indium zinc oxide (amorphous, 1 In per 5 Zn), Zn atom (bonded to 4 O at 1.90 to 2.01 Å), defect-free, quenched sample 2 / LAK on r2SCAN geometries (remark: such values missed their lab check; a learned potential made the glass) / QCC C_Q for Zn-67 -22.4 MHz
the gas-phase ion-pair formation e⁻ + Ni(C2H4) → Ni⁻ + C2H4⁺ + e⁻ / ωB97M-V//ωB97X-D3(BJ) (remark: not checked against measurements; unsure, as CCSD(T) disagrees) / thermochemical threshold at 0 K 10.24 eV
a-HfO₂/a-In₃GaZn₂O₈ stack, O atom (bonded to 1 Zn at 1.96 Å and 3 In at 2.12 to 2.37 Å; 6.4 Å into the amorphous In3GaZn2O8 from the interface) in a stack / PBEsol ΔSCF on HSE06 geometries (remark: atoms' shifts narrowly missed their lab check; one small model of the interface) / core-level shift (CLS) of O 1s from its mean binding energy at interior sites of the amorphous In₃GaZn₂O₈ -0.06 eV / O 1s XPS shift (initial-state part, referenced to the average peak position inside the amorphous In₃GaZn₂O₈ film) 0.15 eV / final-state term of ΔEB(O 1s) relative to the mean line inside the a-In₃GaZn₂O₈ -0.21 eV
a shorted capacitor of tetragonal (P4mm) PbTiO3 (001) between Pt(001) electrodes, 17 cation planes thick, ending in PbO, fcc Pt strained to fit the film, single domain, with Ba in place of all the outermost cations at its top interface, polarized away from the top interface, planes counted from the interface that the polarization points away from / r2SCAN+rVV10 (remark: not checked against measurements; an interface reacted) / out-of-plane polar cation–anion displacement in cation layer 1 0.75 Å / out-of-plane polar cation–anion displacement in cation layer 2 0.39 Å / out-of-plane polar cation–anion displacement in cation layer 3 0.39 Å / out-of-plane polar cation–anion displacement in cation layer 4 0.32 Å / out-of-plane polar cation–anion displacement in cation layer 5 0.42 Å / out-of-plane polar cation–anion displacement in cation layer 6 0.32 Å
Cp(ads) → cyclo[CCHCHCHCH](ads) + H(ads) on the Si-terminated (101̄2) surface of TaSi₂ / r2SCAN+rVV10//rev-vdW-DF2 (remark: not checked against measurements) / energy of reaction with all species adsorbed separately -0.31 eV
the reactant complex of the gas-phase insertion InCl3 + SiCl2 → In(SiCl3)Cl2, singlet / ωB97M-V//ωB97X-D3(BJ) (remark: not checked against measurements) / ΔH(298 K) relative to separated reactants -76.8 kJ/mol
C2/CoAl(110) with mixed Al/Co termination / rev-vdW-DF2 (remark: the program warned about an electronic state) / minimum adsorbate–surface C–Al distance 1.93 Å / minimum adsorbate–surface C–Co distance 2.07 Å / carbon–carbon bond length in the adsorbate 1.31 Å
pristine W(110), surface W atom (bonded to H and 10 W, and to C of the adsorbate; level with the adsorbate-free surface's top heavy atom; one of 2 alike) beside the adsorbed product of the step SiMe3* → SiMe2* + Me* (earlier: SiMe3(NMe2) dissociates at its bond to NMe2), coverage 0.88 per nm² / RPBE ΔSCF on r2SCAN+rVV10 geometries (remark: its lab check passed, but had no case like this; the product may have lower forms) / W 4f7/2 core-electron binding energy (CEBE) from EF on a scale anchored to one measured line 31.25 eV / ΔBE(W 4f7/2) vs. the substrate peak -0.14 eV
clean α-Al₂O₃(0001), C atom (bonded to 2 H, C and Zn, and to Al of the surface; C-C 1.54 Å, C-Zn 2.18 Å, C-surface Al 2.13 Å) of intact adsorbed ZnEt2, coverage 0.73 per nm² / r2SCAN ΔSCF on r2SCAN+rVV10 geometries (remark: its lab check passed, but had no case like this; at best metastable, as a reacted form is lower) / C 1s binding energy (referenced to the vacuum level of the adsorbate-free surface, calibrated to one measured line) 289.68 eV
aqueous Si–H oxidation of Si(OH)₂F-H with HO₂⁻ as the oxidizing agent, 3 further explicit waters, etchant at 1 mol/L, multistep oxidation / DLPNO-CCSD(T)/CBS//B3LYP-D4 plus ωB97M-V/SMD solvation (remark: this method missed its lab check; the change with temperature is unreliable) / base-10 logarithm of the per-bond Eyring rate in s⁻¹ at 80 °C and an etchant concentration of 1 mol L⁻¹ 4.0
Au(111) with 3.4 Br/nm² on the terrace, etch step *AuBr + *Br → AuBr2(g) (the Au is an adatom, and takes Br from the terrace), 1.16 nm² cell / rev-vdW-DF2//r2SCAN+rVV10 (remark: not checked against measurements; its electronic state is in doubt; the open-shell product is less sure) / reaction energy with the separated products as the final state 1.99 eV / energy change on desorption of the gaseous product 2.50 eV
reaction Si(CH3)3(N(C(CH3)(NCH(CH3)2))(CH(CH3)2))* → iPr-amd* + Si(CH3)3* on Co(0001), iPr-amd: N,N'-diisopropylacetamidinate / RPBE//rev-vdW-DF2 / TS energy vs. gas-phase reactant 3.82 eV
isolated neutral N–Nb diatomic system, lowest electronic state found / scalar-relativistic r2SCAN / energy gap between the two lowest electronic configurations found at 0.25 Å 0.16 eV / energy gap between the two lowest electronic configurations found at 0.3 Å 0.22 eV / energy gap between the two lowest electronic configurations found at 0.35 Å 0.35 eV / energy gap between the two lowest electronic configurations found at 0.4 Å 0.40 eV / energy gap between the two lowest electronic configurations found at 0.45 Å 0.72 eV / energy gap between the two lowest electronic configurations found at 0.5 Å 0.66 eV
isolated neutral Rh–Xe diatomic system, lowest electronic state found, spin-unrestricted / scalar-relativistic r2SCAN / ⟨S²⟩ value at R = 0.8 Å 0.76 / ⟨S²⟩ value at R = 0.9 Å 0.75 / ⟨S²⟩ value at R = 1 Å 0.75 / ⟨S²⟩ value at R = 1.1 Å 0.75 / ⟨S²⟩ value at R = 1.2 Å 0.75 / ⟨S²⟩ value at R = 1.3 Å 0.75
SiF₄(ads) → SiF₃(ads) + F(ads) on Mo(321) at a Si precoverage of 16.2 nm⁻², 1.11 nm² cell / harmonic transition-state theory on RPBE//rev-vdW-DF2 (remark: the reactant is unbound in this method, so this means little) / log10 k_fwd (s⁻¹) at 200 °C -3.6 / log10 k_fwd (s⁻¹) at 300 °C -0.9 / log10 k_fwd (s⁻¹) at 400 °C 1.0
gas-phase dissociative ionization e⁻ + GaMe2(NH2) → GaMe(NH2)⁺ + CH3 + 2 e⁻ / PBE0-D3(BJ)//ωB97X-D3(BJ) (remark: not checked against measurements) / thermochemical threshold at 0 K 9.45 eV
cobalt disilicide in Fm3̄m, free-standing 1.12 nm thick (111) film, 11 atomic layers, both faces Si-terminated and cut 1.53 Å above the next Si layer, 300 K, current along [10-1] / PBEsol on rescaled r2SCAN geometries (remark: not checked against measurements) / ballistic conductance per unit width 10.8 G₀/nm / ballistic Landauer conductance per cross-sectional area G/A 0.742 ×10¹⁵ S/m² / area-normalized ballistic conductance relative to bulk 0.923 / relative conductivity σ/σ_bulk (constant-τ approximation, same τ for both) 0.621
interstitial N at the coincidence interface of tetragonal MoSi2(110) with β-Si3N4(0001), one solute atom per 0.53 nm², matched at 3:1 surface cells, rotated by 29.9°, Si3N4 strained by 3.1% and 2.8% / DFT (PBEsol) (remark: the same calculation in r2SCAN missed its lab check; an idealized interface, with no sites tried inside the Si3N4; the fracture surfaces are metastable) / change in Griffith work of interfacial separation per solute atom (Rice-Wang, negative if embrittling), solute on the MoSi₂ fracture surface -0.84 eV
single Mo impurity atom in fluorosilicate glass (FSG) (SiOF) with 7% F, charge +2, Fermi level at mid-gap, mean over cells' lowest sites / r2SCAN+rVV10 on r2SCAN geometries (remark: not checked against measurements; the glass is a bond-switching model) / E_sol vs. bulk Mo 5.23 eV / solution energy (atomic Mo reference) -0.76 eV
dissociative electron attachment to gas-phase Ni(C₂H₄)(CO) producing Ni(C₂H₄)⁻ and CO / PBE0-D3(BJ)//ωB97X-D3(BJ) (remark: not checked against measurements) / thermochemical threshold at 0 K 1.78 eV
Si(001)-(2×1):H surface, apart from the reacting sites, reaction SiH2CH3* + H* → SiH2* + CH4(g) (elimination from an adsorbed fragment; the group's CH3 leaves with the other site's H) at neighbouring atoms of two dimers in one row (Si-SiH2CH3 and Si-H), 2.36 nm² cell / RPBE//r2SCAN+rVV10 (remark: not checked against measurements) / reaction energy including product desorption, at the best site found 0.67 eV
interstitial H in amorphous In-Ga oxide (In:Ga = 1:5), 180-atom sample no. 3, Fermi level at the conduction band minimum, against ½H2 / HSE06 hybrid DFT (remark: a learned potential made the glass; the activation energy is too high, to judge by measurements) / ΔEf(min) + ΔEm(long-range) for charge state +1 0.71 eV
interstitial hydrogen in amorphous indium zinc oxide (In:Zn = 1:3), mean over samples / HSE06 (relaxed in HSE06) (remark: a learned potential made the glass; not checked against measurements; the RPA puts such levels lower in energy) / (+1/-1) CTL below the CBM (minimum-energy site for each charge, hydridic H only at -1) -1.17 eV
O interstitial in amorphous InGaZnO₄, at a site where it rests at charge 0 as a peroxide ion, with O bonded to Ga at 1.84 Å, In at 2.18 Å, and O bonded to Zn at 1.98 Å, Zn at 2.02 Å, Fermi level at the conduction band minimum, against ½O2 / HSE06 hybrid DFT (remark: a learned potential made the glass; not checked against measurements, and a related check on crystals missed; a single hole may be bound too weakly; one site in one model) / defect formation energy, q = -1 0.39 eV